{"formula": "Na2TaNbO6", "sg": "R-3", "xc": "LDA", "volume per atom [Å³ per atom]": 11.5}